Calculated properties

r2SCAN on HSE06 geometries predicts that Mo at the Sn position in rutile stannic oxide (P42/mnm) (charge +1, spin 1/2, about D2h symmetry) has a combined contribution of all molybdenum atoms to the net spin magnetisation of 0.81 electrons, a combined contribution of all oxygen atoms to the net spin magnetisation of 0.12 electrons and a combined contribution of all tin atoms to the net spin magnetisation of 0.07 electrons.
r2SCAN on HSE06 geometries gives Mo at the Zr position in monoclinic zirconium oxide (P21/c) (+1 charge state, S = 1/2, symmetry close to C1) a combined contribution of all molybdenum atoms to the net spin magnetisation of 0.81 electrons, a combined contribution of all oxygen atoms to the net spin magnetisation of 0.16 electrons and a combined contribution of all zirconium atoms to the net spin magnetisation of 0.04 electrons.